InGaZnO<sub>4</sub> (#10), H<sub>i</sub>–F<sub>i</sub> pair, with its cations ordered, net spin 1 μB at charge +1 and 0 μB at charge 0 / HISS (remark: the same atoms are lower as another defect) / mass-weighted displacement ΔQ between charge states +1 and 0: 3.25 amu^½ Å / maximum ionic displacement between the +1 and 0 charge states: 0.29 angstrom
LaRuGe3 (I4mm), r2SCAN structure / r2SCAN + Boltzmann transport with a constant relaxation time (remark: this method missed its lab check on Hall coefficients for a constant mean free path) / weak-field ordinary Hall coefficient at 295 K with the magnetic field along the a axis: 2.15 ×10⁻¹⁰ m³/C / initial slope dρ_H/dB of the ordinary Hall resistivity at 295 K for B ∥ c (negative if electron-like): 3.81 ×10⁻¹⁰ m³/C / low-field ordinary Hall constant at 295 K, averaged over field directions (positive if hole-like): 2.71 ×10⁻¹⁰ m³/C
Mo(110)/a-SiO<sub>2</sub>/Mo(110) MIM structure with 1.8 added oxygen atoms per nm², O atom (bonded to 1 Si at 1.66 Å and 2 Mo at 2.11 to 2.29 Å; 1.7 Å into the amorphous SiO2 from the electrode's outer plane) in a stack / PBEsol ΔSCF on r2SCAN geometries (remark: atoms' shifts narrowly missed their lab check; one small model of the interface; the stack has a lower, rebuilt form; the shift's zero is unsure by a few tenths of an eV) / ΔBE(O 1s) vs. the mean in amorphous SiO<sub>2</sub> at 3–5.5 Å from the metal: -1.72 eV / initial-state component of the O 1s BE shift (vs. mean BE 3–5.5 Å from the metal in a-SiO<sub>2</sub>): 0.08 eV / electronic relaxation contribution to the O 1s BE shift vs. the average over oxygen atoms 3 to 5.5 Å from the metal in amorphous SiO<sub>2</sub>: -1.80 eV
amorphous SiO<sub>2</sub> surface bearing 4.1 OH groups per nm², tetrakis(tert-butoxo)hafnium adsorbed on a full inhibitor layer of butylphosphonic acid (bound by BuPO3H2 + OH* → PC4H10O3* + H2O; 3.4 per nm²), 1.45 nm² cell / HSE06-D3(BJ)//r2SCAN+rVV10 (remark: not checked against measurements; crowded by its periodic images; one patch of a glass that a learned potential made; the slab has a lower form) / energy of molecular adsorption, with negative values meaning bound: -1.10 eV